| Crystal | Space group | Case | Method | Remark | Result |
|---|---|---|---|---|---|
| bare TiN(100) | - | reaction MoCl5 → MoCl4* + Cl* at a full inhibitor layer of butanethiol (bound by BuSH → C4H9S* + ½ H2; 5.6 per nm²), less one molecule per cell,, 1.78 nm² cell | r2SCAN+rVV10 | not checked against measurements; other bonds change too; the inhibitors move aside, over an unknown barrier; the reference layer relaxed to a lower form | reaction energy with the products still adsorbed, referenced to the separated reactants -2.81 eV |
| gas-phase dissociative electron attachment e⁻ + GaMe(OEt) → Ga(OEt) + CH3⁻ | - | - | r2SCAN-D4//ωB97X-D3(BJ) | not checked against measurements | thermochemical threshold at 0 K 1.04 eV |
| diamond cubic silicon | Fd3̄m | Zn-Ge pair (Zn_Si–Ge_Si), charge -1, spin 1/2, about Cs symmetry, nucleus: Si with 4 Si at 2.36 Å, 5.91 Å from the atom with the most spin, mean of 2 alike | HSE | sensitive to the k-mesh; the isotropic part lacks core polarization | A_iso(²⁹Si) -6.88 MHz; silicon-29 dipolar hyperfine coupling constant (A∥ − A_iso)/2 -1.89 MHz |
| α-cristobalite SiO₂ (101) with a trimethylsiloxy grafting density of 2.4 nm⁻² and a surface OH density of 2.4 nm⁻² | - | O atom (in CH2O2; bonded to H and C; donating an H bond to O) of reacted HCOOH (turned into C2H5O2 (with CH3 from the slab, on Si)), adsorbate coverage of 0.61 per nm² | PBEsol ΔSCF on r2SCAN+rVV10 geometries | its lab check passed, but had no case like this; one of several forms of this termination; other products may be lower | E_B(O 1s) (adsorbate-free surface E_vac = 0, calibrated to one experimental line) 537.64 eV; ΔE_B(O 1s) relative to the substrate line 0.42 eV |
| second intermediate in the aqueous cleavage of the Si-O bond of SiH(OSiH3)2-OSiH3 (a cluster model of hydrogen silsesquioxane) by HF with H3O⁺ | - | 3 further explicit waters, etchant at 1 mol/L, its parts already together, associative path; at this point: adduct | ωB97M-V/SMD//B3LYP-D4 | - | Wiberg bond index (WBI) for the Si-O bond to the departing group 0.32; intrinsic atomic orbital (IAO) charge on the Si center 1.67 e; intrinsic atomic orbital (IAO) charge of the departing oxygen -0.85 e; Si-F WBO (newly formed bond) 0.51 |
| GeH₃⁻ + NCO dissociation channel of gas-phase GeH₃(NCO)⁻ | - | - | ωB97M-V//ωB97X-D3(BJ) | not checked against measurements | energy of dissociation at 0 K 2.50 eV |
| nickel monoaluminide | Pm3̄m | under (123)[111̄] shear, all other stress components relaxed | r²SCAN | - | strain along the plane normal under 21% shear -0.2 %; strain along the plane normal under 24.5% shear 0.4 %; strain along the plane normal under 27% shear 1.0 %; strain along the plane normal under 28% shear 1.3 %; strain along the plane normal under 29.8% shear 1.7 %; strain along the plane normal under 31.5% shear 2.2 % |
| EtSH adsorbed on Ge(100)-(2×1), with one H on each dimer atom | - | adsorbed as the whole molecule, 0.78 per square nanometre | r2SCAN+rVV10 | - | net QTAIM charge of the adsorbate -0.01 e; vacuum level shift ΔE_vac due to adsorption -0.26 eV |
| bare Mo(110) | - | reaction MoCl5 → MoCl4* + Cl* at a full inhibitor layer of butanoic acid (bound by nPrCOOH → C4H7O* + O* + ½ H2; 3.9 per nm²), less one molecule per cell,, 1.54 nm² cell, gas at 10 Pa | transition-state theory on r2SCAN+rVV10 | not checked against measurements; other bonds change too; with estimated vibrations | log k_b (base 10, backward reaction, s⁻¹) at 400 °C 8.8; log10 of the reactive sticking coefficient at 400 °C 0.0 |
| CH₃N(CH₃)CH₂CHN(C)CH₃(ads) → CH₃N(CH₂)CH₂CHN(C)CH₃(ads) + H(ads) on CoAl(110) with mixed Al/Co termination | - | - | harmonic transition-state theory on rev-vdW-DF2 | this method missed its lab check on barriers | 200 °C forward rate constant, log10(k/s⁻¹) 7.1; 300 °C forward rate constant, log10(k/s⁻¹) 8.1; 400 °C forward rate constant, log10(k/s⁻¹) 8.8; 300 °C reverse rate constant per site at unit coverages, log10(k/s⁻¹) 3.7 |
| interstitial F at the coincidence interface of C54 TiSi2(001) with two sheets of graphene | - | one solute atom per 0.59 nm², matched at 1:4 surface cells, rotated by 0.1°, graphene strained by -2.8% and -3.4%, with a the shortest axis and c the longest | rev-vdW-DF2 | not checked against measurements; an idealized interface, with no sites tried inside the graphene | segregation energy for the energetically preferred site, interstitial solute in bulk TiSi₂ as reference (negative = stable segregation) -3.37 eV |
| surface reaction OH(ads) → H(ads) + O(ads) on Si-terminated t-MoSi₂(112), t = tetragonal | - | - | r2SCAN+rVV10//rev-vdW-DF2 | the same calculation in rev-vdW-DF2 missed its lab check; the surface itself rearranges | activation energy from the adsorbed reactant 1.64 eV |
| Si dangling bond (backed by two Si and one O) with added H near the interface of HfO2/nitrided SiO2 on Si(001) | - | 0.4 Å inside the Si from interface 4, where its bottom (001) surface meets SiO₂ | HSE | one site in one model; shallow levels aren't counted; a lower structure may be missing | q for all E_F within the Si band gap 0.00 e |
| hydroxyl-covered wurtzite-type ZnO(0001) bearing 5.6 bridge-bonded OH groups per square nanometer | - | Zn atom (in C2H5O3Zn; bonded to O, and to 2 O of the surface) of the adsorbed product of the step O-ZnEt* + O3 → O-Zn(OOOEt)* (earlier: ZnEt2 binds at O-H and loses Et as C2H6), adsorbate coverage of 0.92 per nm² | r2SCAN ΔSCF on r2SCAN+rVV10 geometries | its lab check passed, but had no case like this; the slab has an unscreened polarization field; the slab's own field lowers the top's lines by roughly 0.2 eV against the substrate's; its calibration, in a metal, may not carry over; the product may have lower forms | E_B(Zn 2p3/2) (adsorbate-free surface E_vac = 0, calibrated to one experimental line) 1024.96 eV |
| noncentrosymmetric orthorhombic Pca2₁ polymorph of Hf₀.₅Zr₀.₅O₂ | - | single-domain (001) epitaxial film at -3% in-plane biaxial strain, single Hf₁₆Zr₁₆O₆₄ SQS, 1 ∥ long axis, 3 ∥ polarization defined relative to the fluorite phase | r2SCAN+rVV10 | functionals disagree widely | clamped-ion piezoelectric constant e33 0.70 C/m2; e33, ionic part -1.25 C/m2 |
| substitutional Ag at a site 3.1 Å below the W(100) surface | - | - | RPBE on rescaled rev-vdW-DF2 geometries | the same calculation in rev-vdW-DF2 missed its lab check on pure metals | substitution energy E_sub (Ag on the W site, elemental solid reference states) 2.62 eV; E_seg (vs. equivalent site 4.6 Å deep, negative when this site is preferred) -0.04 eV |
| gaseous As(CF3) | - | name: (trifluoromethyl)arsenic | PBE0-D3(BJ)//ωB97X-D3(BJ) | the singlet is spin-contaminated, so the true gap is probably about twice this | singlet–triplet electronic energy gap (E_S − E_T) 0.35 eV |
| gaseous ZrS | - | name: zirconium monosulfide | r2SCAN-D4//ωB97X-D3(BJ) | not checked against measurements | VDE (anion) 1.21 eV |
| gas-phase oxidative addition Ru(chd)(CO)2 + NH3 → RuH(NH2)(chd)(CO)2 | - | chd: 1,3-cyclohexadiene | ωB97X-D3(BJ) | - | S(TS) − S(separated reactants) at 298 K and 1 bar on the singlet spin surface -153.3 J/(mol K); ΔE_ZPE (singlet TS minus separated reactants) -3.2 kJ mol⁻¹ |
| Si-Ge bond oxidation in an aqueous medium with ClO⁻ as the oxidant (SiGe represented by a Si(GeH₃)(OH)₂-GeH₃ cluster) | - | stepwise oxidative pathway, 1 M etchant, 3 added explicit waters | ωB97M-V/SMD//B3LYP-D4 | this method missed its lab check | free energy of the pre-reaction complex with respect to the isolated reactants at 25 °C 15.8 kJ mol⁻¹; ΔG(INT) vs. separated reactants (adduct, 25 °C) 26.7 kJ mol⁻¹; Gibbs energy of the second transition state relative to the separated reactants (Ge-O forms, Si-Ge breaks and O-Cl breaks, 25 °C) 40.0 kJ/mol; free energy of the product complex with respect to the isolated reactants at 25 °C -438.3 kJ mol⁻¹ |
| H/Ru(0001) (1 ML, fcc hollow) | - | F atom (in C4HF6; bonded to C; F-C 1.34 Å; one of 4 alike) of reacted hexafluorobutadiene (turned into C4HF6 (with H from the slab, on Ru)), adsorbate coverage of 0.99 per nm² | PBEsol ΔSCF on r2SCAN+rVV10 geometries | its lab check passed, but had no case like this; other products may be lower | BE(F 1s) relative to the Fermi edge with single-line experimental calibration 686.99 eV |
| lanthanum interstitial in amorphous LaAlO₃ | - | charge state +3, E_F at midgap, averaged over the lowest-energy site of each cell | HSE06 on r2SCAN geometries | not checked against measurements; a learned potential made the glass | solution energy referenced to the isolated La atom -8.22 eV |
| gas-phase oxidative addition Ir(acac)(CO)2 + N2H4 → Ir(acac)(NH2)2(CO)2 | - | acac: acetylacetonate | transition-state theory with Eckart tunneling on ωB97M-V//ωB97X-D3(BJ) | this method missed its lab check on rates; spin-contaminated; may be far slower at low pressure | log10 of the reaction efficiency k/k_coll at 100 °C in the high-pressure limit -34.5; log10 of the reaction efficiency k/k_coll at 200 °C in the high-pressure limit -28.3; log10 of the reaction efficiency k/k_coll at 300 °C in the high-pressure limit -24.2; log10 of the reaction efficiency k/k_coll at 400 °C in the high-pressure limit -21.3 |
| 3C-SiC | F-43m | interstitial Ni | r²SCAN | - | nearest-neighbor Ni-C distance (charge state +2) 1.94 angstrom |